First-principles data

When NbMoSe4 (space group P-6m2) is calculated with r2SCAN, the variation of reflectance R with polarisation at 633 nm is 7 points.
When cubic Sc6Ga2N (space group No. 225) is calculated with r2SCAN, the variation of reflectance R with polarisation at 633 nm is 0 points, the mean imaginary relative permittivity ε″ due to interband transitions in the 800–2500 nm range is 24.5, the volume-normalized absorption cross-section of a small spherical particle in water, averaged over λ = 700–1350 nm is 5.1 μm² per μm³ and the volume-normalized absorption cross-section of a small spherical particle in water, averaged over λ = 400–700 nm is 18.2 μm² per μm³.
When tetragonal Bi2IrO6 (space group No. 136) is calculated with r2SCAN, the variation of reflectance R with polarisation at 633 nm is 6 points, the mean imaginary relative permittivity ε″ due to interband transitions in the 800–2500 nm range is 17.1, the volume-normalized absorption cross-section of a small spherical particle in water, averaged over λ = 700–1350 nm is 16.3 μm² per μm³ and the volume-normalized absorption cross-section of a small spherical particle in water, averaged over λ = 400–700 nm is 14.5 μm² per μm³.
When CuS2 (space group Pnnm) is calculated with r2SCAN+rVV10, the variation of reflectance R with polarisation at 633 nm is 33 points.
When Ba3Au2O (space group Cmcm) is calculated with r2SCAN+rVV10, the variation of reflectance R with polarisation at 633 nm is 50 points, the mean imaginary relative permittivity ε″ due to interband transitions in the 800–2500 nm range is 19.0, the volume-normalized absorption cross-section of a small spherical particle in water, averaged over λ = 700–1350 nm is 17.0 μm² per μm³ and the volume-normalized absorption cross-section of a small spherical particle in water, averaged over λ = 400–700 nm is 21.9 μm² per μm³.
When Bi5S7 (space group C2/m) is calculated with r2SCAN, the variation of reflectance R with polarisation at 633 nm is 7 points, the mean imaginary relative permittivity ε″ due to interband transitions in the 800–2500 nm range is 7.5, the volume-normalized absorption cross-section of a small spherical particle in water, averaged over λ = 700–1350 nm is 5.4 μm² per μm³ and the volume-normalized absorption cross-section of a small spherical particle in water, averaged over λ = 400–700 nm is 5.0 μm² per μm³.
We ran r2SCAN on rhombohedral Sc5Ti3N8 (space group No. 166) and found that its variation of reflectance R with polarisation at 633 nm is 7 points and its color coordinate difference a* − b* is -4.6.
When rhombohedral HfSBr (space group No. 160) is calculated with r2SCAN+rVV10, the variation of reflectance R with polarisation at 633 nm is 7 points.
We ran r2SCAN on orthorhombic perovskite SrNbO3 and found that its variation of reflectance R with polarisation at 633 nm is 5 points and its color coordinate difference a* − b* is -21.4.
We ran r2SCAN on tetragonal MgTi4N5 (space group No. 87) (wavelength: 633, thickness: 10) and found that its variation of reflectance R with polarisation at 633 nm is 16 points.
When tetragonal YZr2N3 (space group No. 139) is calculated with r2SCAN, the variation of reflectance R with polarisation at 633 nm is 10 points, the mean imaginary relative permittivity ε″ due to interband transitions in the 800–2500 nm range is 11.9, the volume-normalized absorption cross-section of a small spherical particle in water, averaged over λ = 700–1350 nm is 2.6 μm² per μm³ and the volume-normalized absorption cross-section of a small spherical particle in water, averaged over λ = 400–700 nm is 48.9 μm² per μm³.
We ran PBEsol on tetragonal Ca4InO5 (space group No. 87) (wavelength: 633, thickness: 10) and found that its variation of reflectance R with polarisation at 633 nm is 15 points.
We ran r2SCAN on cubic perovskite BaBiO3 and found that its variation of reflectance R with polarisation at 633 nm is 0 points and its color coordinate difference a* − b* is 21.
We ran r2SCAN on hexagonal Sr3CrSe5 (space group No. 193) and found that its variation of reflectance R with polarisation at 633 nm is 5 points, its mean imaginary relative permittivity ε″ due to interband transitions in the 800–2500 nm range is 0.7, its volume-normalized absorption cross-section of a small spherical particle in water, averaged over λ = 700–1350 nm is 8.0 μm² per μm³ and its volume-normalized absorption cross-section of a small spherical particle in water, averaged over λ = 400–700 nm is 9.3 μm² per μm³.
When cubic Al3Se4 (space group No. 215) (wavelength: 633, thickness: 10) is calculated with PBEsol, the variation of reflectance R with polarisation at 633 nm is 0 points, the volume-normalized absorption cross-section of a small spherical particle in water, averaged over λ = 400–700 nm is 2.8 μm² per μm³, the volume-normalized absorption cross-section of a small spherical particle in water, averaged over λ = 700–1350 nm is 31.6 μm² per μm³ and the mean imaginary relative permittivity ε″ due to interband transitions in the 800–2500 nm range is 4.8.
We ran r2SCAN on cubic La2Bi2O7 (space group No. 227) and found that its variation of reflectance R with polarisation at 633 nm is 0 points, its mean imaginary relative permittivity ε″ due to interband transitions in the 800–2500 nm range is 0.3, its volume-normalized absorption cross-section of a small spherical particle in water, averaged over λ = 700–1350 nm is 0.6 μm² per μm³ and its volume-normalized absorption cross-section of a small spherical particle in water, averaged over λ = 400–700 nm is 4.4 μm² per μm³.